When AgCu$_{5}$Sn$_{6}$ (P$\bar{3}$m1) is calculated with r2SCAN, the enthalpy of formation is 0.03 eV atom⁻¹.

We ran BLYP on SrAlSn (P-6m2) (on the lattice of SrAlGe) and found that its theoretical band gap E$_{g}$ is 0.00 eV.

When B$_{6}$P (R$\bar{3}$m) ([0001] axis strained uniaxially by +1%) is calculated with PBE (remark: without LO-TO splitting), the highest optical phonon frequency at Γ is 1028 1/cm.

We ran PBE+D3(BJ) on ordered Sn$_{0.75}$Ge$_{0.25}$O$_{2}$ (P2/m) (remark: doubtful) and found that its harmonic average of the effective mass of holes over crystal directions is 5.621 m_e.

We ran PBEsol on rock-salt NaCl (Fm-3m) (-1% uniaxial strain along [001]) and found that its density is 2.232 g/cc, its average nearest-neighbor distance ⟨d$_{NN}$⟩ is 2.769 angstrom, its distance from chlorine to the closest atom in its first coordination shell is 2.769 angstrom, its maximum first-shell bond length around chlorine is 2.802 angstrom and its average strain perpendicular to the loading direction is 0.170 %. Measurements on unstrained NaCl (halite, Fm-3m) find a density of 2.16 g/cm³ (298 K).

When In$_{3}$P$_{2}$As (I$\bar{4}$m2) is calculated with PBE+D3 (remark: doubtful: the gap is so narrow that the bands may be crossed or inverted), the theoretical band gap E$_{g}$ is 0.11 eV.

When ordered CoGe$_{0.125}$Si$_{0.875}$ (R3) is calculated with GFN1-xTB (tight binding), the elastic stiffness coefficient c$_{44}$ is 81.56 GPa, the Voigt-Reuss-Hill Poisson ratio ν$_{VRH}$ is 0.328, the v$_{L}$ (polycrystal) is 6.598 km/s, the transverse wave speed c$_{T}$ in a polycrystalline solid is 3.338 km/s and the Debye characteristic temperature from elastic data is 492.9 K.

We ran SevenNet-0 (machine-learned potential) on TaNbN2 (P-6) and found that its elastic stiffness coefficient c$_{44}$ is 107.2 GPa.

When SrBi$_{2}$TiO$_{6}$ (R32) is calculated with AM05, the theoretical band gap E$_{g}$ is 0.76 eV.

We ran LDA on tetragonal TiCuKN2 (P-4m2, tetragonal) (+1% isotropic strain within the (001) plane) and found that its volume per atom is 15.1 Å^3/atom.

We ran r2SCAN on ordered In$_{0.75}$Ga$_{0.25}$P$_{0.25}$As$_{0.75}$ (Pmm2) and found that its theoretical direct band gap is 0.346 eV.

We ran PBEsol on a sheet of MnTiCl6 (-2.4% biaxial strain in its plane) and found that its electron affinity (EA) is 5.50 eV.

When Ti3Hf2C2N3 (I4/mmm) (+0.8% biaxial strain in the (001) plane) is calculated with PBE, the density of electronic states g(E) within roughly 0.2 eV on either side of the Fermi level is 0.367 states/eV per atom, the total energy per atom referenced to zero strain is 2.247 meV per atom and the average in-plane stress (σ$_{xx}$ + σ$_{yy}$)/2 (tensile > 0) is 4.312 GPa.

When ordered Pd$_{2}$Ge$_{0.5}$Si$_{0.5}$ (Pmmn) is calculated with MACE-MPA-0 (machine-learned potential), the enthalpy of formation is -0.47 eV atom⁻¹.

We ran CHGNet 0.3.0 (machine-learned potential) on HfVCSi (R3m) (at p = 10 GPa) and found that its volume per atom is 12.9 Å^3/atom.

We ran PBEsol on zinc-blende AlP (under biaxial strain of +1% in the (001) plane) and found that its total energy per atom referenced to zero strain is 1.573 meV per atom and its average in-plane stress (σ$_{xx}$ + σ$_{yy}$)/2 (tensile > 0) is 1.220 GPa.